First-principles data

When a Zn atom (bonded to 4 O; 3.78 Å from the defect) at an O vacancy (charge 0; the missing O was bonded to 2 Ga and 1 Zn; nearest metals Ga at 1.4 Å, Ga at 1.7 Å, Zn at 2.0 Å, Zn at 3.0 Å and In at 3.2 Å) in a-InGaZnO (In:Ga:Zn = 2:1:2) is calculated with r²SCAN (remark: not checked against measurements; a learned potential made the glass; with the core hole its sign may differ), the initial-state Zn 1s core-level binding energy shift relative to the Zn average in the defect-free film is 0.11 eV and the change in the atom's initial-state Zn 1s binding energy on introducing the defect is 0.01 eV. When the gas-phase dissociative electron attachment e⁻ + W(NtBu) → W + NtBu⁻ is calculated with r²SCAN-D4//ωB97X-D3(BJ) (remark: not checked against measurements; a ground state's spin is unsure), the thermochemical threshold Eth(0 K) is 4.60 eV. When a vacancy of Te beside a vacancy of Te in the same plane in free-standing monolayer GaTe is calculated with r²SCAN+rVV10 + SOC (remark: such values missed their lab check), the (-/2-) level relative to the valence band maximum is 1.68 eV, the (-/2-) level's depth below the conduction band minimum is 0.03 eV and the (-1/-2) transition level referenced to vacuum is -3.73 eV. We ran B2GP-PLYP-D3(BJ)//ωB97X-D3(BJ) on gaseous TaCl2(OEt) (name: dichloro(ethoxo)tantalum) (remark: not checked against measurements) and found that its vertical IP is 6.80 eV, its IE_ad is 6.69 eV, its vertical EA is 0.55 eV, its adiabatic electron affinity is 0.77 eV and its vertical electron detachment energy of the anion is 1.12 eV. We ran GGA-PBEsol on polar orthorhombic (Pca21) ZrO2 with Pb on 3.12% of the cation sites and compensating vacancies on 1.56% of the O sites (stress-free, one quasi-random Zr31PbO63 cell, single domain, axis 1 the long one and 3 along the polarization as counted from fluorite) (remark: not checked against measurements) and found that its piezo coefficient d33 is -2.2 pm/V, its piezo coefficient d31 is -2.4 pm/V, its piezo coefficient d32 is -3.9 pm/V, its piezo coefficient d15 is -3.2 pm/V, its piezo coefficient d24 is 9.6 pm/V and its d33,f (clamped film, along c) is -4.25 pm/V. We ran rev-vdW-DF2 on SiHBr2* → SiBr2* + H* on C49 TiSi2(021) (Si-terminated, a < c < b setting) (remark: this method missed its lab check) and found that its intrinsic activation energy of the surface step, from the adsorbed reactant is 0.41 eV. We ran LDA on r²SCAN+rVV10 geometries on a ferroelectric Pca2_1 HfO2(001) film sandwiched between Mo-terminated MoN(0001) electrodes under short-circuit conditions (film: 8 cation layers, single domain, electrodes: NiAs-type MoN strained to film, interfaces: abrupt, polarization reference: cubic fluorite) (remark: the same calculation in HSE06 missed its lab check; the electrode is strained by up to 5.7%) and found that its EC − EF at the interface that the polarisation points away from is 1.39 eV, its electron Schottky barrier height with polarization pointing toward the interface is 1.81 eV, its hole Schottky barrier height with polarization pointing away from the interface is 2.93 eV and its hole Schottky barrier height with polarization pointing toward the interface is 2.52 eV. We ran RPBE//rev-vdW-DF2 on Ta(CH3C(CH2)CH3)(CH3)3Cl adsorbed on Al-terminated Al3Ta(110) (remark: the same calculation in rev-vdW-DF2 missed its lab check) and found that its formation energy taking Ta(s), CH4(g), HCl(g) and H2(g) as the reference states is 6.80 eV. We ran PBE0-D3(BJ)//ωB97X-D3(BJ) on the gas-phase dissociation Ta(NH2)3 → Ta(NH2)2 + NH2 (remark: not checked against measurements) and found that its bond strength (BDE, 0 K) is 4.22 eV. We ran HSEsol on the O_i–O_i center in low quartz (SiO2) (most stable configuration of each charge state) (remark: the supercell may bias an open shell's anisotropy; depends on the cell's size; not checked against measurements) and found that its strain derivative of the formation energy in charge state 0 under tensile biaxial strain in the (001) plane is -173 meV/%, its strain derivative of the defect formation energy for uniaxial stress along [100] (tensile strain positive), charge state 0, minimum over defect orientations is -109 meV/% and its highest slope of formation energy vs. tensile strain among defect orientations, uniaxial stress along [100], charge 0 is -40 meV/%. When the ZnCl2 + SiH2Cl2 → ZnHCl + SiHCl3 TS (ligand exchange, gas phase) (along the singlet reaction coordinate) is calculated with ωB97X-D3(BJ), the length of the developing silicon–chlorine bond is 2.23 Å and the forming-bond Si-Cl Mayer BO is 0.80. When the hop of a host Hf atom into an adjacent Hf vacancy in HfSi2 in Cmcm (d = 3.64 Å, Δ(x, y, z) = (0, 0, -1) in fractional coordinates) is calculated with RPBE + a wind-force scattering model (remark: the same calculation in r2SCAN missed its lab check; another atom leaves its site on the way; its sign is often wrong in transition metals), the electron-wind coefficient K = Z*_wind ρ for current along the jump (negative for a push along the electron flow) is -78 μΩ·cm. We ran HSE on the C_i–As_Si center in diamond cubic Si (most stable configuration of each charge state) and found that its (+/0) level relative to the valence band maximum is 0.68 eV, its linear pressure coefficient of ε(+1/0) − E_VBM is -9 meV/GPa and its shift per unit pressure of the (+1/0) trap depth measured from the conduction band edge, EC − ET is -9 meV/GPa. When In6Au4K in P-6m2 (r2SCAN-relaxed structure) is calculated with HSE, the mean Fermi velocity vF is 10.5 ×10⁵ m/s. When the reaction Mo((CH3)3CN)2(N(CH3)2)2* → Mo((CH3)3CN)(N(CH3)2)2* + (CH3)3CN* on Si-terminated Mo3Si(110) is calculated with harmonic transition-state theory on rev-vdW-DF2 (remark: this method missed its lab check on barriers; the barrier may be far too high, as the path may not begin at the reactant's lowest pose), the base-10 logarithm of the forward reaction rate constant in s⁻¹ at 200 °C is -1.1, the base-10 logarithm of the forward reaction rate constant in s⁻¹ at 300 °C is 1.3, the base-10 logarithm of the forward reaction rate constant in s⁻¹ at 400 °C is 2.9, the lg(k_rev/s⁻¹) at 300 °C, site-normalised, unit coverages is -6.6 and the reactive sticking coefficient at 300 °C (log10) is 0.0. We ran r²SCAN ΔSCF on r²SCAN+rVV10 geometries on an Al atom (bonded to 3 O and Al of the surface) of the adsorbed product of the step O-H* + (O)2AlCl* → (O)3Al* + HCl (earlier: AlCl3 monomer binds at O-H and loses Cl as HCl, then the grafted group loses Cl as HCl to another O-H) on hydroxylated alpha-phase Al2O3 (0001) with 15.3 × 10¹⁴ bridging OH groups per cm² (θ = 0.73 nm⁻²) (remark: its lab check passed, but had no case like this; its calibration, in a metal, may not carry over; the product may have lower forms) and found that its Al 2p3/2 core ionization energy (relative to the vacuum level of the surface with no adsorbate, calibrated using one experimental peak) is 77.43 eV. We ran scalar-relativistic LDA on an isolated pair of neutral Ge and Nb atoms (lowest electronic state found, relative to the separate atoms) (remark: not checked against measurements) and found that its pair interaction energy at an interatomic distance of 0.7 Å is 609.8 eV, its pair interaction energy at an interatomic distance of 0.8 Å is 364.8 eV, its pair interaction energy at an interatomic distance of 0.9 Å is 228.7 eV, its pair interaction energy at an interatomic distance of 1 Å is 146.4 eV, its pair interaction energy at an interatomic distance of 1.1 Å is 94.09 eV and its pair interaction energy at an interatomic distance of 1.2 Å is 60.02 eV. When an O atom (bonded to 1 In, 1 Ga and 1 Zn; 3.56 Å from the defect) at interstitial H (charge -1; as a hydroxyl; nearest metals Ga at 2.6 Å, Ga at 2.6 Å, Zn at 3.1 Å, Zn at 3.1 Å and Zn at 3.2 Å) in amorphous InGaZnO4 (cooled at 3 K/ps) is calculated with LAK on r²SCAN geometries (remark: such values missed their lab check; a learned potential made the glass; metals trap two of the electrons, and in HSE06 such forms are almost never as stable as charge +1; includes a lasting rearrangement of the glass), the oxygen-17 quadrupolar coupling C_Q is -1.60 MHz. We ran HSE06 on r²SCAN+rVV10 geometries on a 6-layer stack of BN in Ab Bc Ca Ab Bc Ca stacking (sites lettered from the bottom, anions in capitals) (remark: not checked against measurements) and found that its valence-band maximum (VBM) at K vs. vacuum above the slab is -6.043 eV, its wavefunction weight on layer 1 from the bottom at the valence band edge Ev is 100 %, its wavefunction weight on layer 2 from the bottom at the valence band edge Ev is 0.00 %, its wavefunction weight on layer 3 from the bottom at the valence band edge Ev is 0.00 %, its wavefunction weight on layer 4 from the bottom at the valence band edge Ev is 0.00 % and its wavefunction weight on layer 5 from the bottom at the valence band edge Ev is 0.00 %. We ran rev-vdW-DF2 on a coherent epitaxial Hf film on Nb(100) (remark: the same calculation in r2SCAN+rVV10 missed its lab check on wetting) and found that its incremental formation energy per atom of layer 1 vs. unstrained bulk metal (negative values indicate wetting) is -0.57 eV, its incremental formation energy per atom of layer 2 vs. unstrained bulk metal is 0.22 eV, its incremental formation energy per atom of layer 3 vs. unstrained bulk metal is 0.08 eV, its γ(1 ML/substrate) − γ(bare substrate), with μ_metal = E_bulk is -0.85 J m-2, its Eb(1 ML) = (E_slab + N E_atom − EML/slab)/N is 7.05 eV and its energy cost per atom of placing the first monolayer in the second layer, with the substrate's top layer above it is 0.88 eV. We ran GGA-PBEsol on the Ruddlesden-Popper phase Sr3Ti2O7 with 2 Hf substituted for Ti in a cell of 2 formula units (lowest arrangement found, stress-free, space group Cc, the ideal Ruddlesden-Popper cell's axes a ≤ b) (remark: the same calculation in PBEsol on the r2SCAN+rVV10 structure missed its lab check) and found that its optical dielectric constant ε_opt (E ∥ a) is 4.69, its ion-clamped dielectric constant along b is 4.69 and its high-frequency dielectric constant along c is 4.67. When the reaction SiMe2(nOct)(NMe2) → C12H28NSi* + H* (by C-H scission; SiMe2(nOct)(NMe2) = (dimethylamino)dimethyl(octyl)silane) on bare Cu(111) slab (lateral cell area: 1.48 nm²) is calculated with optB88-vdW//r²SCAN+rVV10 (remark: not checked against measurements), the ΔEr for forming the adsorbed products from the non-interacting reactants, with the surface annealed is -1.06 eV. When C_N in beta-Si3N4 in P63/m (on N bonded to 3 Si at 1.74 Å on average, magnetization 1 μB per cell at charge 0 and 0 μB per cell at charge -1, not the lowest-energy form at charge 0) is calculated with HISS (remark: such values missed their lab check), the relaxation energy in charge state 0, from the equilibrium geometry of charge state -1 is 0.85 eV, the Huang–Rhys factor in charge state 0, starting from the geometry of charge state -1 is 9.7, the accepting-mode phonon energy ħΩ for charge state 0, along the 0/-1 configuration coordinate is 79 meV, the relaxation energy in charge state -1, from the equilibrium geometry of charge state 0 is 0.86 eV, the Huang–Rhys factor in charge state -1, starting from the geometry of charge state 0 is 9.5 and the accepting-mode phonon energy ħΩ for charge state -1, along the 0/-1 configuration coordinate is 84 meV. We ran r²SCAN on an O atom (bonded to 3 In and 1 Ga; 2.75 Å from the defect) at an O vacancy holding one H (charge -1; as H on metal; the missing O was bonded to 1 In and 2 Ga; nearest metals Ga at 1.8 Å, In at 2.0 Å, Ga at 2.7 Å, Ga at 3.0 Å and Ga at 3.5 Å) in amorphous In-Ga mixed oxide with a molar In-to-Ga ratio of 3:1 (remark: not checked against measurements; a learned potential made the glass; it may ionize in a larger cell; metals trap two of the electrons, and in HSE06 such forms are almost never as stable as charge +1; without the cell's charged background, about 0.2 eV higher per unit of positive charge; with the core hole its sign may differ) and found that its initial-state O 1s core-level binding energy shift relative to the O average in the defect-free film is 0.27 eV and its change in the atom's initial-state O 1s binding energy on introducing the defect is 0.05 eV.